Simulation summary

- amorphous oxide of In and Zn in the atomic ratio 1:5, O atom (of a hydroxyl; neighbours Zn at 1.99 Å (which has 4 O), Zn at 2.04 Å (4 O), Zn at 2.16 Å (5 O); H at 1.024 Å; 1.02 Å from the defect) at interstitial H (charge +1; as a hydroxyl; nearest metals Zn at 2.2 Å, Zn at 2.4 Å, Zn at 2.5 Å, Zn at 2.6 Å and Zn at 3.0 Å): LAK with a full core hole on r2SCAN geometries (remark: such values missed their lab check; a learned potential made the glass; includes a lasting rearrangement of the glass) E_onset(with defect) − E_onset(without defect) for the same atom's O K-edge absorption 1.49 eV, ΔE_centroid (O K-edge XAS, relative to the same atom without the defect) 1.26 eV
- amorphous oxide of In and Zn in the atomic ratio 2:1, O atom (neighbours In at 2.02 Å (which has 4 O), In at 2.08 Å (5 O), In at 2.32 Å (6 O), In at 2.44 Å (6 O); 2.48 Å from the defect) at an O vacancy (charge +2; the missing O was bonded to 3 In; nearest metals In at 2.3 Å, In at 2.3 Å, In at 2.4 Å, Zn at 3.1 Å and In at 3.6 Å): r2SCAN with half a core hole (remark: such values missed their lab check; a learned potential made the glass) E_onset(with defect) − E_onset(without defect) for the same atom's O K-edge absorption -1.12 eV, ΔE_centroid (O K-edge XAS, relative to the same atom without the defect) -0.43 eV
- amorphous In-Ga-Zn oxide (In:Ga:Zn = 10:1:1), O atom (neighbours In at 2.05 Å (which has 4 O), Zn at 2.08 Å (5 O), In at 2.20 Å (6 O), In at 2.26 Å (6 O); 1.77 Å from the defect) at an O vacancy (charge +2; the missing O was bonded to 4 In; nearest metals In at 2.0 Å, In at 2.2 Å, In at 2.3 Å, In at 2.3 Å and Ga at 3.4 Å): r2SCAN with half a core hole (remark: such values missed their lab check; a learned potential made the glass) E_onset(with defect) − E_onset(without defect) for the same atom's O K-edge absorption -0.28 eV, ΔE_centroid (O K-edge XAS, relative to the same atom without the defect) -0.27 eV
- amorphous oxide of In and Zn in the atomic ratio 1:2, O atom (neighbours Zn at 1.91 Å (which has 3 O), Zn at 1.95 Å (4 O), Zn at 2.00 Å (4 O), Zn at 2.07 Å (5 O); 2.73 Å from the defect) at an O vacancy (charge 0; the missing O was bonded to 1 In and 3 Zn; nearest metals In at 1.9 Å, Zn at 2.0 Å, Zn at 2.5 Å, Zn at 2.6 Å and Zn at 3.3 Å): LAK with a full core hole on r2SCAN geometries (remark: such values missed their lab check; a learned potential made the glass; the structure isn't a minimum in HSE06; includes a lasting rearrangement of the glass) E_onset(with defect) − E_onset(without defect) for the same atom's O K-edge absorption -0.11 eV, ΔE_centroid (O K-edge XAS, relative to the same atom without the defect) -0.01 eV
- amorphous Ga-Zn oxide (Ga:Zn = 1:1), O atom (of a hydroxyl; neighbours Ga at 1.89 Å (which has 4 O), Ga at 2.15 Å (5 O); H at 0.999 Å; 1.0 Å from the defect) at interstitial H (charge +1; as a hydroxyl; nearest metals Ga at 2.4 Å, Zn at 2.6 Å, Zn at 2.6 Å, Ga at 2.6 Å and Zn at 2.7 Å): r2SCAN with half a core hole (remark: such values missed their lab check; a learned potential made the glass) E_onset(with defect) − E_onset(without defect) for the same atom's O K-edge absorption 1.55 eV, ΔE_centroid (O K-edge XAS, relative to the same atom without the defect) 1.40 eV